Calculated properties

tetragonal H8MnNa3 in No. 121
functional: r2SCAN
electron density of states mass: 1.1 m_e
effective density of conduction states at 300 K: 3e+19 per cm³
distance to the next conduction band: 2.02 eV
hole mass: 7.6 m_e
hole density of states mass: 15 m_e
effective density of valence states at 300 K: 1.5e+21 per cm³

KLi2MoF6 in C2
functional: r²SCAN+U shifted to the HSE06 gap
onset of direct absorption at 1 per μm: 8.01 eV
theoretical onset above band gap: 3.49 eV
onset of direct absorption at 10 per μm: 8.39 eV
direct absorption at 589 nm: 0.00 per μm
efficiency of an ideal solar cell 0.5 μm thick by direct absorption: 0.0 %

tetragonal Al2BaS4 in No. 97
functional: r²SCAN+rVV10
volume: 25.2 Å³ per atom

triclinic AuBr2S2Se4 in No. 2
functional: r²SCAN+rVV10
mean electron mass: 3.60 electron masses